Calculated properties

LDA gives LiCuF2 [No. 166] (remark: doubtful: it includes the strain energy of another functional's geometry) a ΔHf of -2.13 eV/atom.